Simulation summary

Formula	Space group	Theory	Remark	Result
orthorhombic CdMg₂Se₂Te	Cmc2₁	r²SCAN	-	ρ_calc 4.227 g/cm3; mean nearest-neighbour (NN) spacing 2.629 Å; unit-cell edge length a 13.13 Å; unit-cell edge length b 7.532 Å; lattice parameter c 7.093 Å; average Mg-site bond length (4 nearest neighbors) 2.633 Å
rhombohedral SrPtCuZn	R3m	r²SCAN	-	ρ_calc 7.968 g/cm3; mean nearest-neighbour (NN) spacing 2.640 Å; unit-cell edge length a 4.341 Å; lattice parameter c 15.77 Å; average Pt-site bond length (6 nearest neighbors) 2.575 Å
orthorhombic Cr₃Fe₃Ir₂N₂	Fmmm	r²SCAN	doubtful: the run may have ended in a false, metastable or unconverged electronic or spin state	ρ_calc 10.35 g/cm3; mean nearest-neighbour (NN) spacing 2.102 Å; unit-cell edge length a 7.694 Å; unit-cell edge length b 7.835 Å; lattice parameter c 7.835 Å; mean separation ⟨d⟩ between chromium and its 2 closest neighbors 1.937 Å
triclinic ordered Si₀.₅Ge₀.₅SSe	P1	HSE	-	ρ_calc 3.476 g/cm3; mean nearest-neighbour (NN) spacing 2.199 Å; mean separation ⟨d⟩ between germanium and its 4 closest neighbors 2.304 Å; mean separation ⟨d⟩ between silicon and its 4 closest neighbors 2.206 Å
tetragonal ScRuGa₅	P4/mmm	r²SCAN	-	ρ_calc 6.963 g/cm3; mean nearest-neighbour (NN) spacing 2.613 Å; unit-cell edge length a 4.206 Å; lattice parameter c 6.668 Å; average Ru-site bond length (8 nearest neighbors) 2.503 Å
tetragonal BeHgPb₂As₄	I4̄2m	r²SCAN	-	ρ_calc 7.239 g/cm3; mean nearest-neighbour (NN) spacing 2.432 Å; unit-cell edge length a 6.029 Å; lattice parameter c 11.66 Å; average Pb-site bond length (4 nearest neighbors) 2.726 Å
In4AlAs5	I-4m2	r²SCAN	-	ρ_calc 5.244 g/cm3; mean nearest-neighbour (NN) spacing 2.592 Å; unit-cell edge length a 4.256 Å; lattice parameter c 30.09 Å; average As-site bond length (4 nearest neighbors) 2.608 Å
cubic KAu (potassium auride)	Fm3̄m	HSE	-	ρ_calc 4.883 g/cm3; mean nearest-neighbour (NN) spacing 3.424 Å; unit-cell edge length a 6.848 Å; average K-site bond length (6 nearest neighbors) 3.424 Å